Compound	Space group	Case	Functional	Remark	Result
FeSi (iron monosilicide)	P63/mmc	started as NiAs type	DFT-PBEsol	doubtful	largest spin moment on one atom 0.343 μB
Zr8Co2N	C2/m	-2.4% uniaxial strain along [010]	DFT-r2SCAN	-	lattice constant a 16.08 Å; lattice constant b 3.215 Å; lattice constant c 8.010 Å; density 6.953 g/cm³; mean distance to the nearest neighbour 2.445 Å; shortest distance from Zr to its first shell of neighbours 2.221 Å
PdCoFe4	P4/mmm	-	EAM (force field)	doubtful: it relaxed to a cell whose proportions differ from the given one's by over 8%	volume 12.0 Å³ per atom
Au3BiTe4	C2/m	-	PET-OMat-S (machine-learned potential)	without LO-TO splitting	top optical phonon 160 cm⁻¹
Li2O (dilithium oxide)	Pnma	+3% biaxial strain in the (100) plane	AM05	-	hole mass (harmonic mean over directions) 1.536 m_e
PuCo2	Fd-3m	-	optB86b-vdW	doubtful: it includes the strain energy of another functional's geometry	energy of formation -0.02 eV per atom
Nb2RhCu3Al2	P3m1	-	DFT-HSE06	-	energy of formation -0.28 eV per atom
ZnS	P63mc	+1.2% uniaxial strain along [11-20]	DFT-r2SCAN	-	mean transverse strain -0.328 %